DFT results

compound & case & method & remark & preferred charge state for a Fermi level at the valence band top of amorphous In$_{3}$GaZn$_{2}$O$_{8}$ [e] & stable charge state at the CBM of amorphous In$_{3}$GaZn$_{2}$O$_{8}$ [e] \\
\hline
near-interface indium vacancy in a-HfO$_{2}$/a-In$_{3}$GaZn$_{2}$O$_{8}$ & 3.2 Å into the amorphous In3GaZn2O8 from interface 1 & TASK & one site in one model; shallow levels aren't counted; includes a wider rearrangement of the stack & 1 & -3 \\
O-deficient site (V_O) with added S close to the a-Al$_{2}$O$_{3}$/a-In$_{3}$GaZn$_{2}$O$_{8}$ interface & 0.4 Å into the amorphous In3GaZn2O8 from interface 1 & HISS & one site in one model; shallow levels aren't counted; the passivant doesn't stay bonded at the defect; includes a wider rearrangement of the stack & 4 & 0.00 \\